First-principles data

At the RPBE//r2SCAN+rVV10 level, tricarbonyl(2,3-dimethylbutadiene)ruthenium adsorbed on Mo(110) + (2×1)-O(3-fold hollow) at θ = 1/2 (1.12 nm² cell) (remark: not checked against measurements; includes a rearrangement of the surface) shows a molecular adsorption energy, E(surface + molecule) − E(surface) − E(molecule) of 0.68 eV.
At the transition-state theory on r2SCAN+rVV10 level, the reaction O-[C3H9Si]* + Ru(EtCp)2 → O-Ru(EtCp)* + [C3H9Si]EtCp (Ru(EtCp)2 = bis(ethylcyclopentadienyl)ruthenium) at a full inhibitor layer of (dimethylamino)trimethylsilane (bound by SiMe3(NMe2) + H* → SiC3H9* + C2H7N; 2.8 per nm²), less one molecule per cell, on Cu2O(100) model of the Cu native oxide, with 5.6 bridging OH sites per nm² (1.43 nm² cell, gas at 10 Pa) (remark: not checked against measurements; from a constrained structure, not a true saddle; the final products' energy is unknown; with estimated vibrations) shows a log10 of the site-normalized net reaction rate in s⁻¹ at 150 °C, with competing channels neglected of -51.9, a log10 of the site-normalized net reaction rate in s⁻¹ at 250 °C, with competing channels neglected of -42.3 and a log10 of the site-normalized net reaction rate in s⁻¹ at 350 °C, with competing channels neglected of -35.7.